{"formula": "Li2ThBi2", "sg": "#164", "case": "P = 1 GPa", "xc": "LDA (VWN)", "electron band mass [m₀]": 0.35}
{"formula": "Cu4Al4Se7S", "sg": "#44", "xc": "WC", "electron band mass [m₀]": 0.14}
{"formula": "SnSe", "sg": "P21/m", "case": "-3% uniaxial strain along [100]", "xc": "SOGGA", "remark": "doubtful: the gap is so narrow that the bands may be inverted", "electron band mass [m₀]": 0.20}
{"formula": "C7H3ClN2O2", "sg": "P-1", "case": "+2.25% biaxial strain in the (001) plane, other dimensions held", "xc": "rVV10", "remark": "doubtful", "electron band mass [m₀]": 7.37}
{"formula": "UCdO4", "sg": "R-3m", "case": "+4.5% biaxial strain in the (0001) plane", "xc": "r2SCAN", "electron band mass [m₀]": 3.79}
{"formula": "Ba2LaTaO6", "sg": "R-3", "case": "+1.5% uniaxial strain along [1-100], other dimensions held", "xc": "r2SCAN", "remark": "doubtful", "electron band mass [m₀]": 0.83}
{"formula": "CaMgGe2P4", "sg": "#82", "xc": "EV93", "electron band mass [m₀]": 0.26}
{"formula": "K2NiF4-type dicalcium silicate", "sg": "#139", "xc": "LDA", "electron band mass [m₀]": 0.59}